Simulation summary

scalar-relativistic r2SCAN predicts that an isolated neutral Xe–Ta atom pair (pair energy minus the sum of the isolated-atom energies, lowest state found) (remark: not checked against measurements; lacks spin-orbit coupling, which matters here) has an interaction energy (2 Å apart) of 6.737 eV, an interaction energy (2.2 Å apart) of 2.957 eV, an interaction energy (2.4 Å apart) of 1.237 eV, an interaction energy (2.6 Å apart) of 0.503 eV, an interaction energy (2.8 Å apart) of 0.226 eV and an interaction energy (3 Å apart) of 0.125 eV.

rev-vdW-DF2 gives Pd2Zn (Pnma) a shortest Pd-Pd distance of 2.714 Å, a shortest Pd-Zn distance of 2.581 Å and a shortest Zn-Zn distance of 3.261 Å.

rev-vdW-DF2 gives the reaction Me-amd* + HI* → HMe-amd* + I* on Ni(111) (HMe-amd: N,N'-dimethylacetamidine, Me-amd: N,N'-dimethylacetamidinate) (remark: this method missed its lab check) an activation barrier from the separately adsorbed reactants of 0.13 eV.

r2SCAN-D4//ωB97X-D3(BJ) predicts that gaseous [GaBr3]2 (name: gallium tribromide dimer) (remark: not checked against measurements) has an adiabatic ionization energy of 9.35 eV, a vertical electron affinity of 1.26 eV, an adiabatic electron affinity (the anion is rearranged) of 2.63 eV and an anion vertical detachment energy (the anion is rearranged) of 4.58 eV.

rev-vdW-DF2//r2SCAN+rVV10 predicts that the reaction NH3(g) + H* → NH2* + H2(g) (exchange with a surface group; the molecule's H atom bonds to the surface group's H atom, and the rest of the molecule stays on the surface) at a surface Ga atom on otherwise clean GaN(11-20) surface (surface cell area 1.14 nm²) (remark: not checked against measurements; a higher saddle may lie on the way; the barrier may be largely the molecule's release from another site; the saddle covers only a later part of the step) has an activation barrier (from the adsorbed state) of 1.64 eV, a transition-state energy (relative to the separated reactants) of -0.12 eV, a reverse barrier (from the adsorbed products) of 0.03 eV and an overall barrier (largest rise from any state to a later one, desorption included) of 1.64 eV.

rev-vdW-DF2 predicts that 3-layer MoS2 with AbA BcB CaC stacking (registry given bottom first, anions in caps, symmetric dual-gate FET doping, electronic T = 300 K, frozen ions) (remark: not checked against measurements; rough if the carriers fill a light pocket) has a Fermi level minus the valence band maximum with 3×10¹³ holes per cm² of -82 meV, a Fermi level minus the valence band maximum with 1×10¹³ holes per cm² of -16 meV, a Fermi level minus the valence band maximum with 0.3×10¹³ holes per cm² of 26 meV, a Fermi level minus the conduction band minimum with 0.3×10¹³ electrons per cm² of -77 meV, a Fermi level minus the conduction band minimum with 1×10¹³ electrons per cm² of -44 meV and a Fermi level minus the conduction band minimum with 3×10¹³ electrons per cm² of -11 meV.

DFT (r2SCAN) gives the [110]-axis ATGB with a 45.0° tilt angle and (-2 2 7)/(-5 5 3) boundary planes in CsCl-structure RuAl (remark: a lower structure may exist) a radius of the largest interstitial hole, to the nearest nucleus of 2.14 Å.

ωB97X-D3(BJ) gives the entrance-channel complex of the gas-phase TaCl5 + N2H4 → Ta(NH2NH)Cl4 + HCl protolysis (total electron spin 0) an entropy at 298 K and 1 bar relative to the separated reactants of -155.2 J/(mol K) and a total Hirshfeld charge on the first reactant's atoms of -0.23 e.

r2SCAN+rVV10 predicts that an inhibitor layer of acetylacetone (enol) (bound by Hacac + OH* → C5H7O2* + H2O) on hydroxylated monoclinic ZrO2(-111) with 4.5 bridging OH nm⁻² (1.33 nm² surface unit cell) (remark: this method missed its lab check on layers' densities and losses) has a reaction energy per added molecule (from 0 to 0.8 per nm²) of -0.98 eV, a reaction energy per added molecule (from 0.8 to 1.5 per nm²) of -1.01 eV, a reaction energy per added molecule (from 1.5 to 2.3 per nm²) of -1.03 eV, a reaction energy per added molecule (from 2.3 to 3 per nm²) of -0.37 eV and a reaction energy per added molecule (from 3 to 3.8 per nm²) of 0.34 eV.

hybrid DFT (HSE06) gives Hf_W defect in a free-standing 2H-WS2 monolayer (remark: such sites, shapes and spins missed their lab check) a distance from the Hf atom to its nearest neighbour, S (charge +1) of 2.50 Å, a Bader charge of the Hf atom (charge +1) of 2.01 e, a distance from the Hf atom to its nearest neighbour, S (charge 0) of 2.49 Å, a Bader charge of the Hf atom (charge 0) of 1.99 e, a net spin moment (charge -1) of 1 μB and a distance from the Hf atom to its nearest neighbour, S (charge -1) of 2.50 Å.

r2SCAN-D4//ωB97X-D3(BJ) gives the gas-phase ion-pair formation e⁻ + GaF2I → GaF2⁺ + I⁻ + e⁻ (remark: not checked against measurements) a thermochemical threshold energy at 0 K of 9.28 eV.

ωB97M-V//ωB97X-D3(BJ) gives the gas-phase reaction Hf(CH3O)3Cp + B(OH)(OSiH3)2 → Hf(OB(OSiH3)2)(CH3O)2Cp + CH3OH (second reactant: a molecular model of boron's hydroxyl; surface modeled: silica) (remark: not checked against measurements) a reaction enthalpy at 298 K of -15.7 kJ/mol, a Gibbs energy of reaction at 100 °C and 1 bar of -2.6 kJ/mol, a Gibbs energy of reaction at 200 °C and 1 bar of 1.0 kJ/mol, a Gibbs energy of reaction at 300 °C and 1 bar of 4.5 kJ/mol and a Gibbs energy of reaction at 400 °C and 1 bar of 8.0 kJ/mol.

ωB97X-D3(BJ) predicts that gaseous FeI2(CO)⁺ (quartet, rearranged, cation of: carbonyldiiodoiron) has a Hirshfeld charge on the Fe atom of 0.41 e, a Hirshfeld charge on each I atom of 0.16 e, a Hirshfeld spin population on the Fe atom of 3.51 and a Hirshfeld spin population on each I atom of -0.28.

transition-state theory on r2SCAN+rVV10 predicts that the reaction [C5H7O2]* + Ru(cymene)(chd) → [C5H7O2]Ru(cymene)* + chd (Ru(cymene)(chd) = (1,3-cyclohexadiene)(p-cymene)ruthenium) at a full inhibitor layer of acetylacetone (enol) (bound by Hacac + NH2* → C5H7O2* + NH3; 3.4 per nm²) on amorphous Si3N4 with 4.3 NH2 and 4.3 NH per nm² (1.16 nm² cell, gas at 10 Pa) (remark: not checked against measurements; its edge-sharing tetrahedra may be unusually reactive; no saddle was found; one patch of a glass that a learned potential made; the products lie above the transition state; the slab has a lower form; with estimated vibrations) has a log10 of the net rate per site in s⁻¹, ignoring competing reactions (150 °C) of -25.6, a log10 of the net rate per site in s⁻¹, ignoring competing reactions (250 °C) of -20.7 and a log10 of the net rate per site in s⁻¹, ignoring competing reactions (350 °C) of -17.4.

hybrid DFT (HSE06) gives Al on Si's site in HfSiO4 (I41/amd) (net spin 2 μB at charge +1 and 1 μB at charge 0) (remark: the same atoms are lower as another defect; from an extrapolated curve; such barriers missed their lab check, and real ones can be far lower) a classical capture barrier from the configuration-coordinate curves (hole capture at charge 0) of 0.16 eV and a Marcus capture barrier (hole capture at charge 0) of 0.15 eV.

hybrid DFT (HSE06) gives molybdenum substituting for hafnium (Mo_{Hf}) in monoclinic hafnium(IV) oxide (No. 14) (charge state +1, total spin 1/2, approximate point group C1) a net spin on all the Hf atoms of 0.02 electrons, a net spin on all the Mo atoms of 0.83 electrons and a net spin on all the O atoms of 0.15 electrons.